Crystal, Method, Remark, BDE at 298 K [kJ mol⁻¹]
the gas-phase reaction Rh(MeCp)(C2H4)2 → Rh(C2H4)2 + MeCp, CCSD(T)//PBE0-D3(BJ), not checked against measurements, 366.5